Q: What does r2SCAN give for RuSi in Pm-3m, No. 221 (under uniaxial tension along [211], all other stress components relaxed) (remark: past the first instability in r2SCAN)?
A: The lowest phonon frequency (over a small supercell's wavevectors without the translations, negative if imaginary, at 7.5% tensile strain) is -1.21 THz, the lowest phonon frequency (over a small supercell's wavevectors without the translations, negative if imaginary, at 10% tensile strain) is -2.99 THz and the lowest phonon frequency (over a small supercell's wavevectors without the translations, negative if imaginary, at 15% tensile strain) is -4.29 THz.